Calculations on the (110) surface of D03 Fe3Co (space group Fm-3m) (6.0 Å film) with GGA-PBE (remark: doubtful) yield a density of states within about 0.2 eV of the Fermi level of 0.877 states/eV per atom and a spin polarisation near the Fermi level of -51.20 %.
With GGA-PBEsol, we obtain for the (100) surface of WGeSi (space group I4mm) (6.5 Å film) a density of states within about 0.2 eV of the Fermi level of 0.737 states/eV per atom.
With GGA-PBEsol, we obtain for the Heusler GeMnNi2 (110) surface (space group Fm-3m, #225) (film thickness 8.1 Å) a density of states within about 0.2 eV of the Fermi level of 0.631 states/eV per atom, a spin polarisation near the Fermi level of -20.41 % and a largest spin moment on one atom of 3.633 μB.
Calculations on the iron oxide Fe2O3 (space group R-3c, #167) with LDA yield a density of states within about 0.2 eV of the Fermi level of 0.825 states/eV per atom, a spin polarisation near the Fermi level of -97.06 % and a largest spin moment on one atom of 0.935 μB. Experiment gives it an ordered moment of 4.9 μB (hematite, for Fe, bulk).
With r²SCAN, we obtain for the (100) facet of Ni3Sn intermetallic (space group Pmmn, #59) (film thickness 6.4 Å) (remark: doubtful) a density of states within about 0.2 eV of the Fermi level of 1.154 states/eV per atom.
With GGA-PBEsol, we obtain for the rock-salt HfN (110) surface (film thickness 6.4 Å) (remark: doubtful) a density of states within about 0.2 eV of the Fermi level of 0.356 states/eV per atom.
With GGA-PBEsol, we obtain for the (0001) surface of hcp Cd (space group P63/mmc) (7.9 Å film) (remark: doubtful) a density of states within about 0.2 eV of the Fermi level of 0.200 states/eV per atom.
Calculations on Pd2Au3Ag intermetallic (space group C2/m, #12) with PBEsol+SOC yield a density of states within about 0.2 eV of the Fermi level of 0.361 states/eV per atom.